Cs2Se2O7 (P1), gap: HSE06, wavelength: 589, thickness: 500 | r2SCAN with independent particles and HSE06's gap, at 589 nm | index of refraction at λ = 589 nm (if hν is below the direct bandgap): 1.63 | birefringence at 589 nm (if below the direct band gap): 0.016
Ca2Ga(CN2)2N (Pm) | DFT (r2SCAN) | ρ: 3.04 g/cc | formation energy with respect to competing phases: 121 meV/atom | cohesive energy per atom: 5.45 eV per atom
Y3Fe4Ni2Ge6 (I4/mmm, no. 139), double counting: fixed, bands: pbesol, kelvin: 600 | PBEsol+DMFT at 600 K with a fixed double counting, paramagnetic | band gap of the paramagnetic state from DMFT: 0.0 eV | m*/m_DFT from DMFT: 2.98 | Sommerfeld parameter γ per f.u. in dynamical mean-field theory (DMFT): 146.1 mJ/(mol K²) | DMFT long-time local moment along one axis in the paramagnetic state, maximum over sites: 1.62 μ_B | largest equal-time local moment ⟨m_z²⟩^(1/2) from dynamical mean-field theory (DMFT): 2.25 μ_B
CoWO3(SeO4) (Cmc21, no. 36) | r2SCAN+U+rVV10 | net spin moment: 0.00 μB per atom
In2SiSe5 (C2221, no. 20) | r2SCAN+rVV10 | theoretical VBM–CBM gap: 1.24 eV
Ba2V3(PF6)F18 (R32, no. 155) | hybrid DFT (HSE06) | volume per atom: 28.6 Å3/atom
Zr2SiN4 (P21/m, no. 11) | DFT (r2SCAN) | volume per atom: 12.3 Å3/atom
Ti2VMoB8 (R3m, no. 160) | DFT (r2SCAN) | bulk modulus B: 276 GPa
KNaRu2O6 (P4/mmm), (100) surface | DFT (r2SCAN) (remark: may be polar) | γ_surf: 0.85 J m⁻²
Fe3Co3Pt2 (Amm2, no. 38) | DFT (r2SCAN) | volume per atom: 12.7 Å3/atom
Mn2F5 (C2/c, no. 15) | r2SCAN+U+rVV10 | volume per atom: 12.8 Å3/atom
NaSrP (P4/nmm, no. 129), type: half-Heusler | a second structure type | theoretical Kohn–Sham gap of the half-Heusler phase: 1.67 eV